DFT results

1. Ca2Cu2Te3 (space group R-3m): DFT (r2SCAN) calculated lowest direct bandgap 1.54 eV
2. FeMnSi2 (space group P21): DFT (r2SCAN) enthalpy of formation -0.29 eV/atom
3. Rh2CoTe4 (space group Fd-3m): DFT (r2SCAN) ρ_calc 7.73 g/cm³, energy relative to the most stable decomposition products 70 meV atom⁻¹, cohesive energy 3.85 eV/atom
4. (110) Co4MnTiGe2 surface (space group I41/amd): DFT (r2SCAN) work function 4.47 eV